Computed values

Task: estimate the HSE06 ΔSCF on r2SCAN+rVV10 geometries result for a Cl atom (bonded to 2 Hf of the surface) of reacted SiMeCl3 (split into CH3Cl2Si (on Hf and O) and Cl (on Hf)) on bare monoclinic HfO2(-111) (coverage 0.76 per nm²) (remark: not checked against measurements; other products may be lower).
Answer: core-level Cl 2p3/2 binding-energy shift (relative to Cl bonded to Si in gaseous SiMeCl3) -2.70 eV

Q: What does harmonic transition-state theory on RPBE//rev-vdW-DF2 give for breakdown of (CH3)2NNH2* into N(CH3)2* and NH2* on an Rh(111) surface carrying a preadsorbed Cl layer of 6.0 atoms per nm² (simulation cell of 1.01 nm² in the surface plane) (remark: the layer rearranges into a higher form than its reference, and a lower one may exist; may be too fast, as any rise to the separated fragments isn't counted)?
A: The log10 k_fwd (s⁻¹) at 200 °C is 6.7, the log10 k_fwd (s⁻¹) at 300 °C is 8.0 and the log10 k_fwd (s⁻¹) at 400 °C is 8.9.

Q: What does DD-r2SCAN give for a nitrogen substitutional on oxygen next to a zirconium substitutional on indium in cubic In2O3 (lowest-energy structure taken separately for each charge) (remark: the pair may not be bound; its two charges lie on unlike sites or axes; not checked against measurements)?
A: The trap level Et − Ev (+2/0) is 1.83 eV, the pressure coefficient of the (+2/0) transition level relative to the valence band maximum is -9 meV/GPa and the pressure coefficient of the (+2/0) transition level relative to the conduction band, as depth below the CBM is 45 meV/GPa.

Task: estimate the HSE06 on r2SCAN geometries result for an O atom (bonded to 3 Ga; 3.86 Å from the defect) at interstitial H (charge -1; as a hydroxyl; nearest metals Ga at 2.4 Å, Ga at 2.5 Å, Ga at 2.6 Å, Ga at 2.6 Å and In at 2.8 Å) in amorphous ternary oxide containing indium and gallium in a mole ratio of 1 to 2 (remark: such values missed their lab check; a learned potential made the glass; metals trap two of the electrons, and in HSE06 such forms are almost never as stable as charge +1; includes a lasting rearrangement of the glass).
Answer: ¹⁷O NMR quadrupolar coupling parameter C_Q 5.66 MHz

Task: estimate the r2SCAN with semicore states result for an O atom (bonded to 3 In and 1 Zn at 2.01 to 2.55 Å) in amorphous In-Ga-Zn oxide (In:Ga:Zn = 5:1:6) (defect-free, quenched sample 6) (remark: such values missed their lab check; a learned potential made the glass).
Answer: ¹⁷O NMR quadrupolar coupling parameter C_Q 1.02 MHz

Q: What does r²SCAN give for oxygen-vacancy–fluorine complex near the interface of an amorphous HfO2 film on amorphous Al2O3 (1.9 Å from interface 1 on the amorphous HfO2 side) (remark: one site in one model; shallow levels aren't counted; a nearby site is lower; a lower state of another sort isn't counted)?
A: The stable charge state at the a-HfO2 VBM is 1 e and the charge state of lowest formation energy at the conduction band minimum of amorphous HfO2 is -1 e.

Q: What does rev-vdW-DF2 give for the band of the antisymmetric Si-O stretch of OH bonded to Si (one mode per cell) at the reacting site before the step Si-O-H* + HfCl4 → Si-O-HfCl3* + HCl (earlier: SiCl4 binds at O-H and loses Cl as HCl, then H2O replaces the grafted group's Cl with OH, releasing HCl (three times)) on α-cristobalite SiO2(101) with 4.9 single silanols per nm² (1.6 nm² cell)?
A: The average length of the stretching bonds is 1.637 Å.

Q: What does LAK on r2SCAN geometries give for an O atom (bonded to 1 In and 2 Ga at 1.84 to 2.22 Å) in amorphous In-Ga-Zn-O (In:Ga:Zn = 1:3:2) (defect-free, melt-quenched sample 8) (remark: such values missed their lab check; a learned potential made the glass)?
A: The ¹⁷O NMR quadrupolar coupling parameter C_Q is 4.03 MHz.